DFT results

When the calcium diantimonide(100) surface (Cmcm, No. 63) (9.1 Å thick) is calculated with PBE, the density of states within about 0.2 eV of the Fermi level is 0.426 states/eV per atom.
When the titanium(11-20) surface (P6/mmm, No. 191) (6.9 Å thick) is calculated with LDA, the density of states within about 0.2 eV of the Fermi level is 2.024 states/eV per atom.
When the D019 Zr3Al(0001) surface (10.0 Å thick) is calculated with optB86b-vdW, the density of states within about 0.2 eV of the Fermi level is 1.519 states/eV per atom.
We ran PW91 on Co2Pd (Immm, No. 71) and found that its density of states within about 0.2 eV of the Fermi level is 1.105 states/eV per atom, its mean Fermi velocity is 2.884 10⁵ m/s, its spin polarisation near the Fermi level is -76.23 % and its largest spin moment on one atom is 1.802 μB.